Calculations on Pd$_5$Cu$_3$ in Cmmm with r2SCAN yield a plasma frequency of 5.70 eV, a root mean square (RMS) electron velocity on the Fermi surface of 4.25 ×10⁵ m/s, a product of resistivity and mean free path of 8.02 ×10⁻¹⁶ Ω m², a plasma frequency along the direction where it is lowest of 5.56 eV, a max. plasma freq. of 5.84 eV and a ρ$_{0λ}$ along the best axis of 7.65 ×10⁻¹⁶ Ω m².

Calculations on NiSnBi in R-3m with r2SCAN+rVV10 yield a stiffness coefficient c$_{11}$ of 116 GPa, a stiffness coefficient c$_{12}$ of 47.2 GPa, a stiffness coefficient c$_{13}$ of 39.9 GPa, a stiffness coefficient c$_{33}$ of 59.5 GPa, a stiffness coefficient c$_{44}$ of 10.0 GPa and a stiffness coefficient c$_{14}$ of 5.7 GPa.